| crystal | symmetry | case | theory | remark | result |
|---|---|---|---|---|---|
| the gas-phase reaction Si(NMe2)3(O2CH) → Si(NMe2)3 + O2CH | - | - | a collision-limit estimate on PBE0-D3(BJ) | not checked against measurements | maximum possible log10 k∞ at 200 °C, k∞ in s⁻¹ -34.6; maximum possible log10 k∞ at 300 °C, k∞ in s⁻¹ -25.1; maximum possible log10 k∞ at 400 °C, k∞ in s⁻¹ -18.4 |
| monoclinic HfO2 | P21/c | interstitial O, in its lowest form at each charge | DD-r²SCAN | the supercell may bias an open shell's anisotropy; not checked against measurements | strain derivative of the defect formation energy, dE_f/dε, for biaxial tension in the (001) plane, q = +1, E_F at the VBM -24 meV/%; ∂E_form/∂ε for [100] uniaxial loading with free lateral relaxation, tensile strain positive, charge +1, Fermi energy at the VBM -23 meV/% |